First-principles data

crystal & space group & system & method & remark & result \\
\hline
added fluorine atom in amorphous Ti$_{35}$Al$_{15}$N$_{50}$ & - & avg. over cells, w/o tunneling & r²SCAN + harmonic transition-state theory & not checked against measurements; the glass itself settled at a saddle, which makes this unsure; a most stable site has a host atom moved to another place, and a lower one may have been missed; for H in metallic glasses such barriers are mostly above the measured ones; a learned potential made the glass; may be off by several orders of magnitude & decimal logarithm of diffusivity D in m²·s⁻¹ at T = 25 °C -53.4; decimal logarithm of diffusivity D in m²·s⁻¹ at T = 100 °C -44.0; decimal logarithm of diffusivity D in m²·s⁻¹ at T = 400 °C -27.4 \\
TiAl & P4/mmm & P migration by the interstitial mechanism, in the slowest direction, within the (001) plane & RPBE + harmonic transition-state theory on rescaled r²SCAN geometries and vibrations & not checked against measurements; run without spin, though r2SCAN would give the crystal moments; most of the impurity would be trapped at vacancies, so a measured diffusivity would be lower & base-10 logarithm of the diffusivity D (m²/s) at 100 °C -27.0; base-10 logarithm of the diffusivity D (m²/s) at 400 °C -17.5; base-10 logarithm of the diffusivity D (m²/s) at 800 °C -13.0; diffusion activation energy Q (from the slope of the Arrhenius plot at 400 °C) 1.59 eV; common logarithm of the diffusion frequency factor D₀ in m²/s at 400 °C -5.6 \\